First-principles data

crystal	space group	system	functional	remark	⁶⁹Ga A-tensor eigenvalue of least magnitude [MHz]	⁶⁹Ga principal hyperfine coupling constant (second largest in magnitude) [MHz]	principal value of A(⁶⁹Ga) with the greatest magnitude [MHz]
wurtzite GaN	P63mc	Mn on Ga's site next to Sc on Ga's site, charge +1, spin 3/2, about Cs symmetry, nucleus: Ga with 4 N at 1.92 to 1.97 Å, 3.24 Å from the atom with the most spin, mean of 2 alike	DFT-HSE06	the isotropic part lacks core polarization	17.6	18.0	22.6